First-principles data

Compound	Symmetry	System	Method	Workfunction [eV]
Zr3C2	R-3c	(0001) surface, 10.7 Å film	LDA	4.43
TaNbN$_{2}$ (11$\bar{2}$0)	P$\bar{6}$m2	7.3 Å film	r2SCAN	4.37